{"compound": "Zr2TeSe2", "space_group": "C2/c, monoclinic", "method": "r2SCAN meta-GGA", "plasma frequency [eV]": 3.25, "rms Fermi velocity [×10⁵ m/s]": 4.22, "resistivity times mean free path [×10⁻¹⁶ Ω m²]": 21.3, "lowest plasma frequency [eV]": 2.41, "highest plasma frequency [eV]": 4.04, "resistivity times mean free path along best axis [×10⁻¹⁶ Ω m²]": 14.6}